Calculated properties

We ran PET-OMat-S (machine-learned potential) on Cu9Pd2Pt (P4/mmm, #123) (uniaxial strain ε = -1% along [100]) and found that its energy relative to the unstrained cell is 0.356 meV/atom and its uniaxial stress, positive in tension is -0.876 GPa.
We ran r2SCAN+SOC on Ga4YLaCa2Si4 (C2/m, #12) (keeping the Ca2LaYAl4Si4 lattice) and found that its density of states within about 0.4 eV of the Fermi level is 0.367 states/eV per atom.
When Cu2CdCo6Si3 (Cmmm, #65) is calculated with PET-OMat-S (machine-learned potential) (remark: without LO-TO splitting), the highest zone-center phonon frequency is 404 cm-1.
We ran PBEsol+U+SOC on AgTbS2 (R-3m, #166) and found that its largest spin moment on one atom is 5.840 μB and its largest orbital moment on one atom, in size is 1.455 μB.
When HfSn4Se10 (P-3m1) (-3% uniaxial strain along [1-100]) is calculated with HSE06+D3, the calculated band gap is 0.87 eV.
We ran mBJ on MgB4 (Pnma) (+3.6% biaxial strain in the (001) plane) and found that its mean electron effective mass is 0.47 m_e.
We ran rev-vdW-DF2 on Ga2Ag2S3Se (R3m, #160) and found that its formation energy is -0.15 eV/atom.
We ran r²SCAN on Zn6NbMn (P4/mmm, #123) and found that its net magnetic moment is 0.34 μB/atom.
We ran r²SCAN on Pt2Ag6Mn (Immm, #71) (spin-restricted) and found that its density of states within about 0.4 eV of the Fermi level is 0.924 states/eV per atom.
When Al6P3AsSb2 (P3m1, #156) is calculated with PET-MAD-S 1.6 (machine-learned potential), the formation energy is -0.49 eV/atom.
We ran HSE06+D3 on SiH4 (C2/c) (remark: doubtful: two programs disagree under rev-vdW-DF2) and found that its lattice constant a is 8.505 Å, its lattice constant b is 4.420 Å, its lattice constant c is 8.215 Å and its density is 0.787 g/cm³.
We ran r2SCAN+D3(BJ) on sulfur dioxide (Fm-3m, #225) (remark: doubtful: the gap is so narrow that the bands may be crossed or inverted) and found that its calculated band gap is 0.06 eV.
We ran HISS on Al3Rh2Ru (P-3m1, #164) and found that its calculated band gap is 0.00 eV.
We ran BEEF-vdW on Pt2Co5Ni3 (P3m1) (at 5 GPa) and found that its net magnetic moment is 1.14 μB/atom.
When ZnCd2Se2Te (P3m1, #156) is calculated with LDA, the calculated band gap is 0.44 eV.
We ran r²SCAN on Hg5STe4 (Imm2, #44) (under biaxial strain of +3% in the (010) plane, other dimensions fixed) and found that its energy relative to the unstrained cell is 16.48 meV/atom and its mean in-plane stress, positive in tension is 2.470 GPa.